WC gives AgAl4 (I4/mmm) (on the lattice of CuAl4) a theoretical band gap Eg of 0.0 eV.